Formula, Space group, Case, Theory, Remark, Conduction band minimum below the vacuum level [eV], measured
(100)-oriented ordered Mg0.5Hg0.5Te surface, Pmn2_1, 9.2 Å thick film, hybrid DFT (HSE06), -, 3.70, -
GaP, P42/mnm, "(001) surface, 5.8 Å film", hybrid DFT (HSE06), -, 4.48, "GaP (zincblende, F-43m): electron affinity 3.65 eV (300 K)"
barium magnesium oxide Ba2MgO3, C2/c, "(001)-oriented surface, 18.7 Å thick film", WC, -, 0.57, -
Mg3WO6, P21/c, "(010) surface, 10.6 Å film", N12-SX, -, 2.22, -
(001)-oriented CsBH4 surface, F-43m, 14.4 Å thick film, DFT (LDA), -, 0.86, -
(010)-oriented BiAs3Se6 surface, P2_1/m, 5.7 Å thick film, WC, -, 4.52, -
ordered W0.4Mo0.6S1.2Se0.8, Cm, "2D slab, 1 monolayer", HSE06+D3(BJ), -, 3.92, -
ordered Hf0.6Ti0.4S0.4Se1.6, C2/m, "2D slab, 1 monolayer", r2SCAN+D3(BJ), -, 5.41, -
tin sulfide Sn2S3, P2_1/m, "2D slab, 2L", rSCAN, -, 4.72, "Sn2S3 (Pnma): electron affinity 3.56 eV (single crystal, 300 K, XPS and IPES)"
potassium copper cobalt hydride K2CuCoH6, P-3m1, "(11-20)-oriented surface, 11.1 Å thick film", HLE17, -, 2.63, -
aluminum antimonide AlSb, P4_2/mnm, "(100)-oriented surface, 7.5 Å thick film", BLYP, -, 4.30, "AlSb (zincblende, F-43m): electron affinity 3.65 eV"
(11-20)-oriented ordered Cd0.5Hg0.5Te surface, P3m1, 11.5 Å thick film, DFT (r2SCAN), -, 4.12, -
MgCu2SiSe4, I-42m, "(100) surface, 8.5 Å film", hybrid DFT (HSE06), "doubtful: the cells may differ in a second way, such as a distortion that only some of them made, so their differences needn't come from the stated change", 4.39, -
CrSeI, Pmmn, "2D slab, 3L", HSEsol, -, 5.16, -
(11-20)-oriented Th2N2Se surface, P-3m1, 6.0 Å thick film, mBEEF, -, 2.46, -
cesium sodium chromium fluoride Cs2NaCrF6, Fm-3m, "(110)-oriented surface, 12.2 Å thick film", DFT (PBEsol), -, 2.58, -